Compound, System, Method, Remark, Result
amorphous phase of In-Ga-Zn-O with 3:1:2 cation stoichiometry, "O atom (bonded to 3 In at 2.05 to 2.08 Å), quenched sample no. 2, free of defects", r²SCAN, such values missed their lab check; a learned potential made the glass, ¹⁷O quadrupole coupling constant (C_Q) 4.41 MHz; electric-field-gradient (EFG) asymmetry η 0.38
amorphous phase of In-Ga-Zn-O with 1:2:1 cation stoichiometry, "O atom (bonded to 1 In, 1 Ga and 2 Zn; 3.76 Å from the defect) at an O vacancy (charge +2; the missing O was bonded to 1 In and 2 Ga; nearest metals In at 1.8 Å, Ga at 2.1 Å, Ga at 2.9 Å, Zn at 3.2 Å and Ga at 3.3 Å)", r²SCAN, such values missed their lab check; a learned potential made the glass, ¹⁷O quadrupole coupling constant (C_Q) -3.40 MHz; electric-field-gradient (EFG) asymmetry η 0.35
low-density amorphous structure of InGaZnO4 at 5.53 grams per cubic centimetre, "O atom (bonded to 4 In; 3.35 Å from the defect) at an O vacancy holding one H (charge -1; as H on metal; the missing O was bonded to 2 In and 1 Zn; nearest metals In at 2.0 Å, In at 2.1 Å, Zn at 2.7 Å, Zn at 3.5 Å and In at 3.6 Å)", r²SCAN, "such values missed their lab check; a learned potential made the glass; it may ionize in a larger cell; metals trap two of the electrons, and in HSE06 such forms are almost never as stable as charge +1", ¹⁷O quadrupole coupling constant (C_Q) 2.60 MHz; electric-field-gradient (EFG) asymmetry η 0.52
amorphous phase of In-Ga-Zn-O with 5:1:6 cation stoichiometry, "O atom (bonded to 3 In and 1 Zn; to 4 In and 1 Zn without the defect; 1.99 Å from the defect) at an O vacancy (charge +2; the missing O was bonded to 4 In; nearest metals In at 1.7 Å, In at 2.1 Å, In at 2.3 Å, In at 2.5 Å and Zn at 3.2 Å)", r²SCAN, such values missed their lab check; a learned potential made the glass; includes a lasting rearrangement of the glass, ¹⁷O quadrupole coupling constant (C_Q) 1.81 MHz; electric-field-gradient (EFG) asymmetry η 0.49
amorphous In-Ga-Zn oxide (In:Ga:Zn = 2:1:1), "O atom (bonded to 2 In and 2 Ga; 3.13 Å from the defect) at an O vacancy (charge +2; the missing O was bonded to 2 In, 1 Ga and 1 Zn; nearest metals In at 2.1 Å, Zn at 2.4 Å, Ga at 2.4 Å, In at 2.7 Å and In at 3.5 Å)", r²SCAN, such values missed their lab check; a learned potential made the glass; the structure isn't a minimum in HSE06, ¹⁷O quadrupole coupling constant (C_Q) 3.40 MHz; electric-field-gradient (EFG) asymmetry η 0.55
In-Zn-O in the amorphous phase (In:Zn at. ratio 1:3), "O atom (bonded to 1 In and 3 Zn; 3.45 Å from the defect) at interstitial H (charge -1; as H on metal; nearest metals Zn at 1.7 Å, Zn at 1.7 Å, Zn at 2.6 Å, In at 3.0 Å and Zn at 3.1 Å)", HSE06 on r²SCAN geometries, such values missed their lab check; a learned potential made the glass; usually not the lowest form at this charge; includes a lasting rearrangement of the glass, ¹⁷O quadrupole coupling constant (C_Q) -2.39 MHz
amorphous phase of In-Ga-Zn-O with 1:1:2 cation stoichiometry, "O atom (bonded to 1 In, 1 Ga and 1 Zn; to 1 In, 1 Ga and 2 Zn without the defect; 1.51 Å from the defect) at interstitial H (charge -1; as a hydroxyl; nearest metals Ga at 2.3 Å, Zn at 2.4 Å, Zn at 2.5 Å, Ga at 2.6 Å and In at 2.8 Å)", r²SCAN, "such values missed their lab check; a learned potential made the glass; metals trap two of the electrons, and in HSE06 such forms are almost never as stable as charge +1; includes a lasting rearrangement of the glass; the sign means little, as η is near 1", ¹⁷O quadrupole coupling constant (C_Q) 2.42 MHz; electric-field-gradient (EFG) asymmetry η 0.97
amorphous In-Ga-Zn oxide (In:Ga:Zn = 2:3:1), "O atom (bonded to 2 Ga and 2 Zn; to 1 In, 2 Ga and 1 Zn without the defect; 1.84 Å from the defect) at an O vacancy holding one H (charge -1; as H on metal; the missing O was bonded to 1 In, 2 Ga and 1 Zn; nearest metals Zn at 1.5 Å, Ga at 1.8 Å, Ga at 2.1 Å, Zn at 2.6 Å and In at 3.6 Å)", LAK on r²SCAN geometries, "such values missed their lab check; a learned potential made the glass; metals trap two of the electrons, and in HSE06 such forms are almost never as stable as charge +1", ¹⁷O quadrupole coupling constant (C_Q) 2.58 MHz
In-Ga-O in the amorphous phase (In:Ga at. ratio 1:2), "O atom (bonded to 2 In and 1 Ga; 2.78 Å from the defect) at an O vacancy (charge 0; the missing O was bonded to 4 In; nearest metals In at 1.9 Å, In at 2.1 Å, In at 2.2 Å, Ga at 3.3 Å and In at 3.6 Å)", r²SCAN, such values missed their lab check; a learned potential made the glass, ¹⁷O quadrupole coupling constant (C_Q) 5.57 MHz; electric-field-gradient (EFG) asymmetry η 0.05
In-Ga-O in the amorphous phase (In:Ga at. ratio 1:1), "O atom (bonded to 1 In and 2 Ga; 2.54 Å from the defect) at an O vacancy holding one H (charge +1; as H on metal; the missing O was bonded to 1 In and 2 Ga; nearest metals Ga at 1.7 Å, In at 2.2 Å, Ga at 2.8 Å, In at 3.4 Å and Ga at 3.6 Å)", HSE06 on r²SCAN geometries, such values missed their lab check; a learned potential made the glass; includes a lasting rearrangement of the glass, ¹⁷O quadrupole coupling constant (C_Q) 6.46 MHz
amorphous phase of In-Ga-Zn-O with 10:1:1 cation stoichiometry, "O atom (bonded to 1 In, 1 Ga and 1 Zn; 3.46 Å from the defect) at interstitial H (charge -1; as H on metal; nearest metals In at 2.0 Å, In at 2.0 Å, In at 2.5 Å, In at 3.0 Å and Zn at 3.1 Å)", HSE06 on r²SCAN geometries, such values missed their lab check; a learned potential made the glass; usually not the lowest form at this charge, ¹⁷O quadrupole coupling constant (C_Q) 5.79 MHz
amorphous phase of In-Ga-Zn-O with 1:1:4 cation stoichiometry, "O atom (bonded to 3 Zn; 1.90 Å from the defect) at interstitial H (charge +1; as a hydroxyl; nearest metals Zn at 2.3 Å, Zn at 2.4 Å, Zn at 2.4 Å, Zn at 2.6 Å and Zn at 2.7 Å)", HSE06 on r²SCAN geometries, such values missed their lab check; a learned potential made the glass; includes a lasting rearrangement of the glass, ¹⁷O quadrupole coupling constant (C_Q) 3.29 MHz